## β-Ga2O3 (C2/m), P on O's site, on the O site with 3 Ga neighbours at a mean 1.91 Å, net spin 1 μB at charge +2 and 0 μB at charge +1, in a metastable form at charge +1
DD-r²SCAN results
remark: one charge is never the lowest (negative U); the host also self-traps holes; such values missed their lab check
0 K emission peak width (FWHM) for capture of a VBM hole by the +1 charge state: 0.52 eV

## monoclinic ZrO2 (P21/c, No. 14), Ir_{Zr}, net spin 2 μB at charge +1 and 1 μB at charge 0
DD-r²SCAN results
remark: the spin is unsure; the host also self-traps holes; such values missed their lab check
0 K emission peak width (FWHM) for capture of a VBM hole by the 0 charge state: 0.50 eV

## cubic C (Fd-3m, No. 227), Be_{C}–O_{C} complex, net spin 0 μB at charge 0 and 1 μB at charge -1
HSE06 results
remark: such values missed their lab check
0 K emission peak width (FWHM) for capture of a VBM hole by the -1 charge state: 0.33 eV

## wurtzite GaN (P63mc), Be on Ga's site next to Ca on Ga's site, net spin 1 μB at charge -1 and 0 μB at charge -2
HISS results
remark: the pair isn't bound at some charges; such values missed their lab check
emission FWHM at 0 K for electron capture in charge state -1: 0.46 eV
0 K emission peak width (FWHM) for capture of a VBM hole by the -2 charge state: 0.45 eV

## wurtzite AlN (P63mc), Ga on Al's site next to a vacancy of Al, net spin 2 μB at charge -1 and 1 μB at charge -2
r²SCAN results
remark: such values missed their lab check
emission FWHM at 0 K for electron capture in charge state -1: 0.43 eV
0 K emission peak width (FWHM) for capture of a VBM hole by the -2 charge state: 0.41 eV

## rutile GeO2, Fe_{Ge}, net spin 2 μB at charge 0 and 3 μB at charge -1, in a metastable form at charge -1
DD-r²SCAN results
remark: a lower electronic state was found; such values missed their lab check
emission FWHM at 0 K for electron capture in charge state 0: 0.72 eV
0 K emission peak width (FWHM) for capture of a VBM hole by the -1 charge state: 0.64 eV

## ordered Hf0.5Zr0.5O2 (Pc, No. 7), C_{O}, on the O site with 2 Hf + 2 Zr neighbours at a mean 2.19 Å, net spin 0 μB at charge +4 and 1 μB at charge +3, in a metastable form at charge +4
DD-r²SCAN results
remark: it has rearranged away from the named sites; the host also self-traps holes; such values missed their lab check
0 K emission peak width (FWHM) for capture of a VBM hole by the +3 charge state: 0.59 eV

## polar orthorhombic HfO2 (Pca21, No. 29), N_{O}, on the O site with 3 Hf neighbours at a mean 2.10 Å, net spin 1 μB at charge +2 and 0 μB at charge +1, in a metastable form at charge +1
DD-r²SCAN results
remark: such values missed their lab check
emission FWHM at 0 K for electron capture in charge state +2: 0.55 eV
0 K emission peak width (FWHM) for capture of a VBM hole by the +1 charge state: 0.55 eV

## corundum (Al2O3), Ge_{Al}–v_{O} complex, net spin 1 μB at charge 0 and 0 μB at charge -1
HISS results
remark: such values missed their lab check
emission FWHM at 0 K for electron capture in charge state 0: 0.70 eV
0 K emission peak width (FWHM) for capture of a VBM hole by the -1 charge state: 0.70 eV

## zinc-blende Si0.5Ge0.5 (F-43m, No. 216), B_{Ge}–v_{Ge} complex, an ordered alloy, net spin 1 μB at charge 0 and 0 μB at charge -1
HISS results
remark: the same atoms are lower as another defect; the spin is unsure; a lower electronic state was found; such values missed their lab check
emission FWHM at 0 K for electron capture in charge state 0: 0.13 eV
0 K emission peak width (FWHM) for capture of a VBM hole by the -1 charge state: 0.16 eV

## h-BN, C_{B}, net spin 1 μB at charge 0 and 0 μB at charge -1
HSE06 results
remark: such values missed their lab check
0 K emission peak width (FWHM) for capture of a VBM hole by the -1 charge state: 0.65 eV

## monoclinic InGaZnO4 (P2/m, No. 10), Li_{Zn}–N_{O} complex, with its cations ordered, on the O site with 2 Ga + 2 Zn neighbours at a mean 2.03 Å, net spin 1 μB at charge -1 and 0 μB at charge -2
HISS results
remark: the pair isn't bound at some charges; such values missed their lab check
0 K emission peak width (FWHM) for capture of a VBM hole by the -2 charge state: 0.49 eV

## diamond cubic Si (Fd-3m), S on Si's site next to interstitial O, net spin 0 μB at charge +2 and 1 μB at charge +1
HSE06 results
remark: such values missed their lab check
emission FWHM at 0 K for electron capture in charge state +2: 0.04 eV
0 K emission peak width (FWHM) for capture of a VBM hole by the +1 charge state: 0.13 eV

## α-quartz SiO2 (P3221, No. 154), Al_{Si}–Zr_{Si} complex, net spin 1 μB at charge 0 and 0 μB at charge -1
HISS results
remark: the pair isn't bound at some charges; such values missed their lab check
emission FWHM at 0 K for electron capture in charge state 0: 0.68 eV
0 K emission peak width (FWHM) for capture of a VBM hole by the -1 charge state: 0.58 eV

## 4H-SiC, Mg_{Si}–P_{C} complex, on the quasi-cubic site of C and the quasi-cubic site of Si, net spin 3 μB at charge +2 and 2 μB at charge +1
HISS results
remark: the spin is unsure; such values missed their lab check
emission FWHM at 0 K for electron capture in charge state +2: 0.43 eV

## Cu2O (Pn-3m), Zn on Cu's site, net spin 0 μB at charge +1 and 1 μB at charge 0
HSE06 results
remark: such values missed their lab check
0 K emission peak width (FWHM) for capture of a VBM hole by the 0 charge state: 0.16 eV